{"formula": "pristine β-Si3N4(0001)", "case": "surface N atom (bonded to 3 Si; 0.4 Å below the adsorbate-free surface's top heavy atom; N-Si 1.72 to 1.87 Å) beside reacted MoF6 (split into F3Mo (on N) and 3 × F (on Si)), areal coverage of 0.67 per square nanometer", "xc": "PBEsol ΔSCF on r²SCAN+rVV10 geometries", "remark": "its lab check passed, but had no case like this; the surface is metastable, as it has a lower form; other products may be lower", "binding energy Eb of the nitrogen 1s level with respect to the vacuum level of the surface without adsorbates (calibrated to one measured line) [eV]": 402.72, "N 1s relative binding energy (substrate line set to zero) [eV]": -0.09}